Simulation summary

At the r²SCAN+rVV10 level, a slab model of the monoclinic HfO₂ (001) surface (P21/c, free-standing, 6 cation layers) (p(1×2) cell, clean slab) (remark: not checked against measurements) shows a surface stress along the cell's 5.09 Å edge (positive if tensile) of -0.29 N/m, a surface stress perpendicular to the cell's 5.09 Å edge (positive if tensile) of 2.19 N/m and a magnitude of the shear surface stress along the cell's 5.09 Å edge of 0.06 N/m.